Task: estimate the DFT-r2SCAN result for MgHF [Pmn21].
Answer: strong-absorption onset (α = 10 μm⁻¹) 6.235 eV, optical reflectance for 589 nm light 5.182 %, index of refraction at 589 nm 1.589, extinction coefficient at 589 nm 0.000, index of refraction at 193 nm 2.215 and extinction coefficient at 193 nm 0.300

Q: What does PBEsol+DMFT give for Ti2MnCdC [P4/mmm]?
A: The largest paramagnetic-state d-shell local moment at long times is 0.655 μ_B, the max. instantaneous d moment is 2.092 μ_B and the QP mass enhancement is 1.440.

Q: What does DFT-r2SCAN give for 2H-CuAlO2 [P63/mmc] (under biaxial strain of +1.5% in the (10-10) plane)?
A: The elastic strain energy is 6.485 meV atom⁻¹ and the average of the two in-plane principal stresses (tension taken as positive) is 7.107 GPa.

Q: What does DFT-PBEsol give for TaNbPd4 [Cmmm] (+1% biaxial strain in the (001) plane)?
A: The atomic volume is 16 Å³/atom.

Q: What does PET-OMat-S (machine-learned potential) give for CuCoPtPd [Pmmm]?
A: The polycrystalline shear modulus in the Voigt-Reuss-Hill approximation is 61.72 GPa, the VRH Young's modulus is 164.2 GPa, the Poisson's ratio from the Hill-averaged bulk and shear moduli is 0.330, the longitudinal wave velocity of the polycrystalline aggregate is 4.342 km/s, the aggregate shear-wave velocity VS is 2.185 km/s and the θD from the mean sound velocity is 305.5 K.

Q: What does DFT-HSE06 give for TiTaIrRu5 [Pmm2]?
A: The calculated band-gap energy is 0.0 eV.

Q: What does DFT-r2SCAN give for NaGaAsH [P63mc]?
A: The direction-averaged hole mass mh (harmonic mean) is 0.222 m0 and the median energy of optical excitations is 4.531 eV.

Q: What does DFT-r2SCAN give for SnMg2S3 [P3m1]?
A: The direction-averaged hole mass mh (harmonic mean) is 1.156 m0.

Task: estimate the TPSS result for VTe2 [P63mc].
Answer: N(E) within ~0.2 eV of EF 0.842 states/eV per atom, spin polarisation near the Fermi level 72.85 % and largest local spin magnetic moment μ_spin 1.320 μ_B

Task: estimate the DFT-r2SCAN result for Au2ZnSiSe4 [Pmn21] (-1% uniaxial strain along [001]).
Answer: atomic volume 24 Å³/atom

Task: estimate the DFT-r2SCAN result for Ba2PtCoSb2 [P-6m2] (remark: doubtful).
Answer: atomic volume 30 Å³/atom

Experimentally, unstrained SrTiO3 (cubic perovskite, Pm-3m) has a band gap of 3.2 eV.
Task: estimate the GW (G0W0 from r²SCAN) result for tausonite (SrTiO3) (under biaxial strain of +1.2% in the (111) plane).
Answer: calculated band-gap energy 3.4 eV